DFT results

Substitutional Au on the Al site at the 1/2⟨110⟩ edge dislocation in Al [Fm-3m] (Burgers vector 1/2⟨110⟩, line along ⟨112⟩, glide plane (111), one defect per 9.8 Å of line) was studied in DFT (PBEsol), where its nearest-neighbor distance of Au in the bulk equals 2.84 Å and its Löwdin atomic charge on Au (bulk) equals 0.76 e.
Cu on Hf's site in HfZrO4 [Pc] (polar orthorhombic phase, Hf and Zr in alternate (001) planes, charge +1, spin 2, about C1 symmetry, nucleus: Hf with 7 O at 2.09 to 2.21 Å, 3.82 Å from the atom with the most spin) was studied in r2SCAN on HSE06 geometries (remark: hardly checked against measurements for such a metal; this charge is never the stable one; a lower, rearranged state exists; the isotropic part lacks core polarization), where its A_iso(¹⁷⁷Hf) equals -4.90 MHz and its b(¹⁷⁷Hf) in A∥ = a + 2b equals 0.10 MHz.
CH3CCH* on Ru(0001) was studied in rev-vdW-DF2, where its minimum bond length from adsorbed-species carbon to surface ruthenium equals 2.13 Å, its d_C–H of the adsorbed species equals 1.10 Å and its longest C-C bond length in the adsorbate equals 1.51 Å.
an extra K atom in amorphous InGaZnO4 (charge +1, mean over cells) was studied in r2SCAN+rVV10 on r2SCAN geometries (remark: not checked against measurements; a learned potential made the glass; a lower path may be missing), where its activation barrier for moving 10 Å from the ground-state site equals 3.04 eV.